Computed values

scalar-relativistic MP2 run on free pair of neutral osmium and thallium atoms, lowest potential curve found, separated-atom asymptote set to zero (remark: not checked against measurements; lacks spin-orbit coupling, which matters here; less sure, as one determinant describes the pair poorly) finished: E_int at R = 1.6 Å = 26.57 eV, E_int at R = 1.8 Å = 10.35 eV, E_int at R = 2.2 Å = 0.049 eV
ωB97M-V/SMD//B3LYP-D4 run on Zr–O bond cleavage in Zr(OH)F₂-OZr(OH)₃ (a cluster model of ZrO₂) by H₃PO₄ in aqueous solution, 3 additional explicit H₂O, etchant at 1 mol L⁻¹, path starting with binding of the new group at the metal center (remark: this method missed its lab check; includes the metal's uptake of water; the metal may hold too few waters; forms with a further bridge, which can be much lower, were left out) finished: E_elec(RC) rel. to isolated reactants = -176.5 kJ mol⁻¹, relative electronic energy of TS1 (Zr–O bond forming, separated reactants = 0) = -172.1 kJ mol⁻¹, ΔE_elec of Int1 (incoming non-aqua ligand coordinated to the metal, bond not yet cleaved) relative to infinitely separated reactants = -226.9 kJ mol⁻¹, electronic energy of the second transition state (hydrogen transfer) with respect to the isolated reactants = -201.6 kJ mol⁻¹, IM2 electronic energy vs. isolated reactants (non-water ligand added to metal, target bond unbroken) = -221.9 kJ mol⁻¹, ΔE‡_elec (separated reactants → TS3, Zr–O bond formation) = -191.0 kJ mol⁻¹
LAK on r2SCAN geometries run on low-density a-InGaZnO₄ (ρ = 5.24 g/cm³), Ga atom (bonded to 4 O; 3.56 Å from the defect) at an O vacancy with one H 2.4 Å away (charge -1; as H on metal; the missing O was bonded to 1 Ga and 2 Zn; the metals nearest to the vacant site are Zn at 1.5 Å, Ga at 1.6 Å, Zn at 1.6 Å, Zn at 3.5 Å and Ga at 3.6 Å) (remark: such values missed their lab check; a learned potential made the glass; metals trap two of the electrons, and in HSE06 such forms are almost never as stable as charge +1) finished: ⁷¹Ga quadrupolar coupling constant C_Q = 20.0 MHz
RPBE//rev-vdW-DF2 run on reaction Co(acac)2* → Co(acac)* + acac* on Al/Co-terminated CoAl(110), acac: acetylacetonate (remark: the program warned about an electronic state; the reactant is unbound in this method, so this means little) finished: forward barrier Ea,fwd, referenced to the adsorbed reactant = 0.81 eV
rev-vdW-DF2 run on N₂H₄ adsorbed on Ru(0001) precovered with 2,3-dimethylbutadiene at 1.3 molecules per nm², 1.59 nm² cell, dmbd: 2,3-dimethylbutadiene (remark: this method missed its lab check on clean surfaces; the clean surface's cell may differ in width) finished: E_ads − E_ads(clean surface), positive if weaker = 0.27 eV
rev-vdW-DF2 run on uncoated rutile-phase SnO₂(110), ordered monolayer of the phosphonic acid C8H19O3P (R-PO(OH)2 → RPO3H* + H*, R = octyl, H* on a surface anion), molecular coverage 4.66 nm⁻², 2 per periodic cell (remark: this kind of calculation missed its lab check; sensitive to the slab's thickness; such changes were mostly too negative; not every molecule is bonded to the surface; a proton has passed between the heads, so the equation gives their average form) finished: change in work function after coating, taken as the vacuum-level step with band bending neglected = -1.59 eV
r2SCAN run on amorphous indium-zinc oxide (2:1 In:Zn), O atom (bonded to 4 In; 3.42 Å from the defect) at interstitial H (charge -1; as a hydroxyl; nearest metals In at 2.4 Å, In at 2.7 Å, In at 2.7 Å, In at 2.8 Å and Zn at 2.8 Å) (remark: not checked against measurements; a learned potential made the glass; the structure isn't a minimum in HSE06; it may ionize in a larger cell; metals trap two of the electrons, and in HSE06 such forms are almost never as stable as charge +1; without the cell's charged background, about 0.2 eV higher per unit of positive charge; with the core hole its sign may differ) finished: initial-state O 1s core-level binding energy shift relative to the O average in the defect-free film = -0.65 eV, O 1s binding energy shift without final-state effects, relative to the same atom in the absence of the defect = -0.06 eV
RPBE on rescaled rev-vdW-DF2 geometries run on outward migration of fluorine at the Ni/Si-terminated (010) surface of NiSi, axes b < a < c, 1.7 F atoms/nm², from its most stable site 2.15 to 4.3 Å deep to that up to 2.15 Å deep (remark: not checked against measurements; a lower route may have been missed; the saddle leads to a state with a displaced host atom; not the effective barrier, as the route passes a lower minimum that would trap the atom) finished: ETS − EIS without zero-point energy = 0.18 eV
RPBE//r2SCAN+rVV10 run on otherwise clean GaP(110), reaction AsH2C(CH3)3(g) + Cl* → AsHC(CH3)3* + HCl(g) (exchange with a surface group; the molecule's H atom bonds to the surface group's Cl atom, and the rest of the molecule stays on the surface) at a surface Ga atom, next to one H-capped P atom, supercell area 1.25 nm² (remark: not checked against measurements; no saddle was found) finished: activation energy from the adsorbed state = 1.25 eV
HSE06 on r2SCAN+rVV10 geometries run on calcium-doped HfO₂, antipolar orthorhombic phase (Pbca), 6.25% of cation sites doped, 3.12% of oxygen sites vacant as compensation, in-plane cell vectors of the polar phase's (111) plane scaled by +2% biaxial strain, own orientation of lowest energy, one special quasi-random Hf₃₀Ca₂O₆₂ cell (remark: not checked against measurements) finished: computed band gap (counting any defect levels) = 5.3 eV
HSE06 run on N-vacancy–2F complex near the interface of a HfO₂ overlayer on GaN(0001), at a depth of 1.5 Å in GaN, measured from interface 1 between its Ga face (0001) and HfO₂ (remark: one site in one model; one charge is only metastable; includes a wider rearrangement of the stack; this method missed its lab check) finished: ε(+1/0) − E_VBM, GaN = 4.02 eV, ε(+1/-1) − E_VBM, GaN = 3.44 eV
r2SCAN+rVV10 run on adsorbed antimony cluster of 5 atoms on clean RuO₂(110), adsorbed without reacting with the surface (remark: this method missed its lab check; the slab's magnetism may be an artefact) finished: energy of the heaped or upright form relative to the flat-lying form = 0.72 eV